DFT results

| Compound | Space group | Method | Remark | Result |
|---|---|---|---|---|
| Ca2HfO4 | Pbca | HSE06 | - | computed least direct gap 6.17 eV |
| monoclinic Ni3Al4O9 | C2/m | HSE06 | - | computed least direct gap 4.85 eV |
| PbCdO3·H2O | Amm2 | r2SCAN | - | computed least direct gap 0.88 eV |
| orthorhombic Ac2SiO4Te | Pbcm | HSE06 | - | computed least direct gap 3.46 eV; computed band gap with spin-orbit coupling 3.35 eV |
| monoclinic LuFe2O5 | P21/c | r2SCAN+U | - | computed least direct gap 0.68 eV |
| rhombohedral BaHf(BO3)2 | R-3 | r2SCAN | - | computed least direct gap 5.39 eV |
| triclinic YB3O6 | P-1 | r2SCAN+rVV10 | - | computed least direct gap 5.89 eV |
| triclinic Cs3LuH6 | P-1 | HSE06 | - | computed least direct gap 3.90 eV; computed band gap with spin-orbit coupling 3.83 eV; density 3.98 g/cm³; energy above competing phases 44 meV/atom |
| triclinic CsSiTe2 | P1 | r2SCAN | - | computed least direct gap 2.15 eV |
| monoclinic Lu5Bi3S12 | P21/m | HSE06 | - | computed least direct gap 2.52 eV |
| rhombohedral KNdTe2 | R-3m | HSE06 | 4f levels left out | computed least direct gap 2.74 eV; computed band gap with spin-orbit coupling 1.63 eV |
| monoclinic Zr2O3(OH)2 | P21/c | HSE06 | - | computed least direct gap 5.59 eV |
| MgHg2CdSe4 | I-42m | HSE06 | - | computed least direct gap 1.13 eV |
| SrBeF4 | P21/c | HSE06 | - | computed least direct gap 9.99 eV |
| tetragonal Mg3ZnTe4 | I-42m | HSE06 | - | computed least direct gap 2.92 eV; computed band gap with spin-orbit coupling 2.63 eV; density 4.13 g/cm³; energy above competing phases 10 meV/atom |
| 2H-MoS2 | - | HSE06 | - | computed least direct gap 2.11 eV; computed band gap with spin-orbit coupling 1.41 eV |